O6 Pb2 Sb1 Y1 in Fm-3m, #225
functional: r²SCAN
energy of formation: -2.01 eV per atom

C1 F1 Mg1 O3 Rb1 in P-62m, #189
functional: r²SCAN
energy of formation: -2.45 eV per atom

Ta6Mo in C2/m
functional: r²SCAN
energy of formation: -0.07 eV per atom

ordered Sr0.75Ca0.25Ge2 in R32, #155
functional: r²SCAN
energy of formation: -0.49 eV per atom